## conversion of adsorbed CH3C(C)C(CH2)O and adsorbed oxygen into adsorbed CH3C(C)C(CH)O and adsorbed OH on Ru(0001)
harmonic transition-state theory on r2SCAN+rVV10//rev-vdW-DF2 results
remark: the same calculation in rev-vdW-DF2 missed its lab check on barriers
log10 of the forward rate constant in site⁻¹ s⁻¹ at 200 °C and unit coverages: -7.1
log10 of the forward rate constant in site⁻¹ s⁻¹ at 300 °C and unit coverages: -3.5
log10 of the forward rate constant in site⁻¹ s⁻¹ at 400 °C and unit coverages: -1.0
base-10 logarithm of the per-site reverse rate constant in s⁻¹ at 300 °C and unit coverages: 2.4

## conversion of adsorbed BH3 and adsorbed fluorine into adsorbed BH2 and adsorbed HF on Mo(111)
harmonic transition-state theory on r2SCAN+rVV10//rev-vdW-DF2 results
remark: the same calculation in rev-vdW-DF2 missed its lab check on barriers
log10 of the forward rate constant in site⁻¹ s⁻¹ at 200 °C and unit coverages: -1.2
log10 of the forward rate constant in site⁻¹ s⁻¹ at 300 °C and unit coverages: 1.4
log10 of the forward rate constant in site⁻¹ s⁻¹ at 400 °C and unit coverages: 3.1
base-10 logarithm of the per-site reverse rate constant in s⁻¹ at 300 °C and unit coverages: 11.8